According to r2SCAN+rVV10, face-centered cubic platinum(110) deposited on cubic ScPd3(110), lattice match 3 has a W_sep of 5.10 J/m2, a minimum distance across the interface d_min of 2.76 angstrom and a work function of the film minus that of the substrate of 1.64 eV.
According to r2SCAN, the (102) surface of EuRuSi2 (space group P21/m) has a WF of 3.85 eV.
At the r2SCAN+rVV10 level, silver(001) on top of lead fluoride (110) (fluorite type) (remark: this method failed a lab check: a work of adhesion's change between two substrates) shows a W_sep of 0.520 J/m2, a work of adhesion (capped at twice the metal surface energy) of 0.523 J/m2 and an equilibrium contact angle of 127 °.
According to r2SCAN+rVV10, hexagonal scandium diboride (10-11) deposited on hexagonal beryllium oxide (11-20) has a minimum distance across the interface d_min of 2.11 angstrom and an interfacial dipole of 0.136 eV.
At the r2SCAN+rVV10 with HSE06 band edges level, Cmce Ba2PdF6(100) on Fm-3m MgSe(100) shows a hole barrier from the film into the substrate of -2.74 eV and an electron barrier from the substrate into the film of -1.26 eV.
According to r2SCAN+rVV10 with HSE06 band edges, a face-centered cubic silver(100) contact to cubic iron monosilicide (110), lattice match 3 (remark: this method failed a lab check: a barrier's change between two metals on one substrate) has an n-SBH of 0.794 eV and a p-SBH of 0.661 eV.
According to r2SCAN+rVV10, Fm-3m Co2FeGa(111) on P-3m1 Ge2As2Te5(0001) (remark: this method failed a lab check: work of separation) has a W_sep of 2.23 J/m2.
According to r2SCAN+rVV10 with HSE06 band edges, tetragonal silver aluminum selenide (103) deposited on hexagonal potassium arsenide (10-10) has a hole barrier from the film into the substrate of -1.27 eV and an electron barrier from the substrate into the film of 0.313 eV.
At the r2SCAN+rVV10 level, Au(001) on TaN-ended Ta2N(10−11) (ε-Fe2N structure) shows a W_sep of 2.57 J/m2, a work of adhesion (capped at twice the metal surface energy) of 2.57 J/m2, an equilibrium contact angle of 32.0 ° and an interfacial spacing d of 1.83 angstrom.
At the r2SCAN+rVV10 with HSE06 band edges level, Fm-3m Ca(100) on I-42d CuPN2(101) (remark: this method failed a lab check: a barrier's change between two metals on one substrate) shows an n-SBH of 1.67 eV and a p-SBH of 1.62 eV.
According to r2SCAN+rVV10 with HSE06 band edges, BN on BiClTe has an electron barrier from the bottom layer into the top layer of 3.34 eV.
At the r2SCAN+rVV10 level, trigonal BaMg2Bi2(0001) deposited on trigonal hafnium disulfide (0001) shows a W_sep of 0.479 J/m2, a minimum distance across the interface d_min of 2.65 angstrom and an interfacial dipole of -1.14 eV.